Simulation summary

| compound | system | method | remark | IR intensity per cell with the field normal to the surface [km/mol] |
|---|---|---|---|---|
| β-Si$_{3}$N$_{4}$(0001) covered with NH$_{2}$ (6.0 nm⁻²) and NH (6.0 nm⁻²) | band of the antisymmetric N-H stretch of weakly hydrogen-bonded NH2 bonded to Si (2 modes per cell) at the reacting site after the step N-H* + SiPh(OMe)3 → N-SiPh(OMe)2* + MeOH, A$_{cell}$ = 1.5 nm² | r2SCAN+rVV10 | not checked against measurements; the product may have lower forms | 16 |
| Q³ α-cristobalite SiO$_{2}$(101) surface (4.9 SiOH nm⁻²) | band of the Si-O stretch of OH bonded to Si (mixed with the bend of OH bonded to Si; motion of the slab's own bonds; the lower in wavenumber of 2 such; 2 modes per cell) at the reacting site before the step O-SiMe3* + SiH(NMe2)3 → O-SiH(NMe2)2* + SiMe3(NMe2) (earlier: SiMe3(NMe2) binds at O-H and loses NMe2 as HNMe2), A$_{cell}$ = 1.6 nm² | GGA-PBEsol | not checked against measurements | 160 |